{"compound": "the gas-phase insertion HfCl4 + SiCl2 → Hf(SiCl3)Cl3", "method": "ωB97X-D3(BJ)", "internuclear separation of the reacting Hf–Cl bond in the first reactant [Å]": 2.31, "Mayer bond index for the Hf-Cl bond that reacts in the first reactant": 1.17, "q_Hirshfeld(Hf) in the first reactant [e]": 0.66}